Within PBEsol, Mn substituting for Mg in MgTi in P4/nmm (1 in 18) is found to have a ΔE_sub of 0.90 eV.

A Pt atom occupying a Co lattice site in CoNi in I41/amd (1 out of 16) was studied in PBEsol, where its ΔE_sub equals -0.14 eV.

Within r2SCAN, a Co atom occupying an Ir lattice site (next to 2 Fe, 8 Ir and 2 Pt) in FeIr6Pt in P4/mmm (1 out of 24) is found to have a ΔE_sub of 0.00 eV.

Within r2SCAN+rVV10, a Sn atom occupying a Nb lattice site in TiNb2Mo in Fm-3m (1 out of 32) is found to have a ΔE_sub of -1.02 eV.

A S atom occupying a P lattice site (next to 4 Ga) in In2Ga4P5As in R3 (1 out of 10) was studied in PBEsol+D3(BJ) (remark: doubtful: it includes the strain energy of another functional's geometry), where its ΔE_sub equals 0.17 eV.

An O atom occupying a F lattice site (site 1 of 6) in PdAgF6 in P-1 (1 out of 36) was studied in SOGGA (remark: doubtful: it includes the strain energy of another functional's geometry), where its ΔE_sub equals 1.90 eV.

A La atom occupying a Ca lattice site (site 1 of 2) in Ca2Al3Si4 in P21 (1 out of 8) was studied in r2SCAN, where its ΔE_sub equals -0.64 eV.

Within HSE06, a Ca atom occupying a Mg lattice site (next to 4 Ir, 4 Li and 6 Mg) in Li2MgIr in P-43m (1 out of 8) is found to have a ΔE_sub of 0.62 eV.

A Sb atom occupying a Bi lattice site (site 2 of 3) in Bi2Te in P-3m1 (1 out of 24) was studied in LDA (remark: doubtful: it includes the strain energy of another functional's geometry), where its ΔE_sub equals 0.22 eV.

Within r2SCAN, a Mo atom occupying a Mg lattice site in antifluorite Mg2Ge in Fm-3m (1 out of 32) is found to have a ΔE_sub of 2.72 eV.

A Mn atom occupying a Cr lattice site (14-fold site) in V4MoCr3 in Pmmm (1 out of 12) was studied in PBEsol, where its ΔE_sub equals -0.53 eV.

Within r2SCAN, Al substituting for P in Ag3PSe4 in Pmn21 (1 in 4) is found to have a ΔE_sub of -1.18 eV.

A Te atom occupying a Se lattice site (next to 6 Pb) in MgPb2Se3 in P-3m1 (1 out of 12) was studied in PET-OMAD-S (machine-learned potential), where its ΔE_sub equals 0.55 eV.

A Cd atom occupying an Al lattice site (site 5 of 5) in TiNiAl5 in R3m (1 out of 20) was studied in PET-MAD-S 1.6 (machine-learned potential), where its ΔE_sub equals 0.79 eV.

A Zr atom occupying a Hf lattice site in L21 HfNi2Al (1 out of 8) was studied in PBEsol, where its ΔE_sub equals 0.08 eV.

A Ga atom occupying a Zn lattice site (next to 4 Al, 4 Hf and 4 Zn) in Hf2Zn3Al3 in Pmmm (1 out of 12) was studied in PET-OMat-S (machine-learned potential), where its ΔE_sub equals -0.30 eV.